Computed values

formula; space group; case; functional; result
Ti; P63/mmc; Ag on Ti's site at the prismatic ⟨a⟩ edge dislocation, Burgers vector 1/3⟨11-20⟩, line along [0001], glide plane (1-100), one defect per 9.2 Å of line; PBEsol; "bulk value of the shortest Ag bond length 2.85 Å; Löwdin charge of Ag in the bulk 0.42 e"
Nb (niobium metal); No. 229; Ag_Nb at the 1/2⟨111⟩ screw dislocation, Burgers vector 1/2⟨111⟩, line along ⟨111⟩, one defect per 8.5 Å of line; PBEsol; "Ag nearest-neighbour distance at the dislocation core 2.81 Å; Löwdin charge on Ag at the dislocation core 0.61 e; core-centre distance of the minimum-energy site 8.9 Å; excess Voronoi volume of the lowest-energy site, evaluated in the undecorated dislocation core -0.6 %"
Al (aluminum); No. 225; substitutional Ag on the Al site at the 1/2⟨110⟩ 60° dislocation, Burgers vector 1/2⟨110⟩, line along ⟨110⟩, glide plane (111), one defect per 8.5 Å of line; PBEsol; "Ag nearest-neighbour distance at the dislocation core 2.73 Å; Löwdin charge on Ag at the dislocation core 0.80 e; core-centre distance of the minimum-energy site 5.7 Å; excess Voronoi volume of the lowest-energy site, evaluated in the undecorated dislocation core 5.2 %"
Ni; Fm-3m; Ag on Ni's site at the 1/2⟨110⟩ edge dislocation, Burgers vector 1/2⟨110⟩, line along ⟨112⟩, glide plane (111), one defect per 8.7 Å of line; RPBE; "Ag nearest-neighbour distance at the dislocation core 2.54 Å; Löwdin charge on Ag at the dislocation core 0.30 e; Hirshfeld-projected atomic moment of silver at the dislocation core 0.02 μ_B; core-centre distance of the minimum-energy site 3.0 Å; excess Voronoi volume of the lowest-energy site, evaluated in the undecorated dislocation core 6.3 %"